Within GGA-PBE, Ir2Ru (0001) [P-3m1] (20.1-Å-thick slab) is found to have a surface energy of 2.02 J/m².
TiSi (110) [Fm-3m] (5.3-Å-thick slab) was studied in PET-OMAD-S (machine-learned potential), where its surface energy equals 2.10 J/m².
The (100) surface of Hf3ZrN4 [Imm2] (4.8 Å film) was studied in r²SCAN (remark: doubtful: it includes the strain energy of another functional's geometry), where its surface energy equals 2.63 J/m².
β-cristobalite SiO2 (110) [I-42d] (7.1-Å-thick slab) was studied in PBE+D3(BJ) (remark: doubtful: it includes the strain energy of another functional's geometry), where its surface energy equals 2.04 J/m². In experiments on SiO2 (amorphous), the mean surface energy is 0.26 J/m² (296 K, total surface energy (enthalpy), heat of solution).
Within GGA-PBEsol, the (110) surface of Sn2S3Se [Imm2] (5.2 Å film) is found to have a surface energy of 0.35 J/m².
Within revPBE+D3, La2S3 (010) [Pnma] (8.2-Å-thick slab) (remark: doubtful: it includes the strain energy of another functional's geometry) is found to have a surface energy of 1.15 J/m².
Within AM05, the (010) surface of TiVSi4 [Amm2] (3.5 Å film) (remark: doubtful: it includes the strain energy of another functional's geometry) is found to have a surface energy of 2.39 J/m².
Within revPBE, Zr2CS MAX phase (11-20) (6.8-Å-thick slab) (remark: doubtful: it includes the strain energy of another functional's geometry) is found to have a surface energy of 2.14 J/m².
AlGa2As2Sb (11-20) [P3m1] (10.3-Å-thick slab) was studied in LDA (remark: doubtful: it includes the strain energy of another functional's geometry), where its surface energy equals 0.72 J/m².
baddeleyite-type TaNO (001) (10.1-Å-thick slab) was studied in BLYP (remark: doubtful: it includes the strain energy of another functional's geometry), where its surface energy equals 1.10 J/m².
Within vdW-DF2, PdSeS (010) [P21/c] (8.5-Å-thick slab) (remark: doubtful: it includes the strain energy of another functional's geometry) is found to have a surface energy of 0.61 J/m².
Within GGA-PBEsol, a (001) slab of galena (PbS) (17.7-Å-thick slab) is found to have a surface energy of 0.25 J/m².
Sn4Pt (001) [Ccce] (9.8-Å-thick slab) was studied in MACE-MPA-0 (machine-learned potential), where its surface energy equals 0.53 J/m².
Within EAM (force field), W2Ti (010) [Cmmm] (13.5-Å-thick slab) is found to have a surface energy of 1.84 J/m².
GaCo2LiO4 (010) [C2/m] (5.7-Å-thick slab) was studied in r2SCAN+rVV10, where its surface energy equals 1.32 J/m².
ordered In0.4Ga0.6As (100) [I-4m2] (6.2-Å-thick slab) was studied in GGA-PBEsol, where its surface energy equals 0.66 J/m².
Within PBEsol+D3(BJ), wurtzite AlSb (11-20) (6.5-Å-thick slab) (remark: doubtful: it includes the strain energy of another functional's geometry) is found to have a surface energy of 0.80 J/m².
Within PET-OMAD-S (machine-learned potential), the (110) surface of YInN2 [P4/mmm] (11.9 Å film) is found to have a surface energy of 0.94 J/m².
The (110) surface of Ba2YNbO6 [Fm-3m] (12.0 Å film) was studied in r²SCAN, where its surface energy equals 1.39 J/m².
The (11-20) surface of Zr2N2S [P63/mmc] (3.6 Å film) was studied in PET-OMAD-S (machine-learned potential), where its surface energy equals 1.47 J/m².
Within PET-OMat-S (machine-learned potential), Co (110) [Fm-3m] (11.2-Å-thick slab) is found to have a surface energy of 2.50 J/m². In the lab, Co (Fm-3m) shows a mean surface energy of 1.95 J/m² (solid at melting point).
Within r²SCAN, SnHgCO (11-20) [R3m] (14.5-Å-thick slab) (remark: doubtful: it includes the strain energy of another functional's geometry) is found to have a surface energy of 1.15 J/m².
Within LDA, NiPtSi2 (100) [Pmn21] (3.5-Å-thick slab) is found to have a surface energy of 1.74 J/m².
The (001) surface of SnSe2 [Fd-3m] (5.5 Å film) was studied in PBEsol+D3(BJ) (remark: doubtful: it includes the strain energy of another functional's geometry), where its surface energy equals 0.60 J/m².
Within rev-vdW-DF2, the (110) surface of rock-salt SnSe [Fm-3m] (6.3 Å film) is found to have a surface energy of 0.64 J/m².
The (001) surface of Ta2NbGe3Si3 [C2] (20.0 Å film) was studied in GGA-PBE (remark: doubtful: it includes the strain energy of another functional's geometry), where its surface energy equals 1.98 J/m².
CSi3 (11-20) [R3m] (9.9-Å-thick slab) was studied in PET-MAD-S 1.6 (machine-learned potential), where its surface energy equals 0.93 J/m².
Within SevenNet-l3i5 (machine-learned potential), the (101) surface of RhPb2 [I4/mcm] (8.9 Å film) is found to have a surface energy of 0.47 J/m².
Within revPBE, the (11-20) surface of alpha-LiAlO2 [R-3m] (4.2 Å film) (remark: doubtful: it includes the strain energy of another functional's geometry) is found to have a surface energy of 2.22 J/m².
scheelite-type VLuO4 (001) (11.0-Å-thick slab) was studied in vdW-DF2 (remark: doubtful: it includes the strain energy of another functional's geometry), where its surface energy equals 0.71 J/m².
Within PBEsol+D3, the (110) surface of cubic BAs [F-43m] (8.5 Å film) (remark: doubtful: it includes the strain energy of another functional's geometry) is found to have a surface energy of 2.00 J/m².
Within r²SCAN, pyrite-type OsSe2 (001) (5.9-Å-thick slab) (remark: doubtful: it includes the strain energy of another functional's geometry) is found to have a surface energy of 1.21 J/m².